Calculated properties

Within PBEsol, HfCoNiSi₂ (C2/m) is found to have a volume of 13.1 Å³ per atom.
Si₃GeSn₂ (P3m1) was studied in SevenNet-l3i5 (machine-learned potential), where its bulk modulus equals 61 GPa.
Within MACE-MPA-0 (machine-learned potential), VNbO₄ (Imm2) is found to have a shear modulus (Hill average) of 19.82 GPa, a Young's modulus (Hill average) of 56.29 GPa, a Poisson's ratio (Hill average) of 0.420, a longitudinal speed of sound in a polycrystal of 6.878 km/s, a transverse speed of sound in a polycrystal of 2.557 km/s and an elastic Debye temperature of 324.0 K.
Within LDA, TiBrCl (100) (P4/nmm) (film thickness 6.9 Å) is found to have a largest spin moment on one atom of 2.131 μB.
The (100) face of lithium iron arsenide (LiFeAs) (P4/nmm) (film thickness 7.5 Å) was studied in PBEsol (remark: doubtful), where its work function equals 4.21 eV.
tetragonal rutile vanadium dioxide (001) (film thickness 7.1 Å) was studied in PBE, where its density of states within about 0.2 eV of the Fermi level equals 0.453 states/eV per atom, its spin polarisation near the Fermi level equals 95.16 % and its largest spin moment on one atom equals 0.741 μB.
Within optB88-vdW, a neutral oxygen vacancy defect in iridium oxide (IrO₂) (P4₂/mnm) (24-atom host supercell) is found to have a density of states within about 0.4 eV of the Fermi level of 0.478 states/eV per atom.
RuCuAl₄ (I422) was studied in vdW-DF-cx, where its density of states within about 0.2 eV of the Fermi level equals 0.508 states/eV per atom.
Within GFN1-xTB (tight binding), silicon-site aluminum in ordered Ge₂.₅Si₀.₅C (R3m) (1 out of 4) is found to have a density of states within about 0.4 eV of the Fermi level of 0.140 states/eV per atom.
Within PBE, oxygen-site nitrogen (3-fold site) in hafnium oxide (HfO₂) (Pca2₁) (doped with 6.25% nitrogen) is found to have a computed widest gap near the Fermi level of 2.795 eV and a computed gap between filled and empty levels of 1.155 eV. In the lab, undoped HfO2 (phase not stated) shows a band gap of 5.68 eV (approximate value).
Within r2SCAN, W₂MoGeSi₅ (010) (Cm) (film thickness 6.8 Å) is found to have a density of states within about 0.2 eV of the Fermi level of 0.692 states/eV per atom.
cattierite (cobalt disulfide) was studied in r2SCAN, where its density of states within about 0.4 eV of the Fermi level equals 0.334 states/eV per atom, its spin polarisation near the Fermi level equals 91.16 % and its largest spin moment on one atom equals 0.940 μB. As measured, CoS2 (Pa-3) has an ordered moment of 0.9 μB (pyrite type, for Co, neutron diffraction and NMR).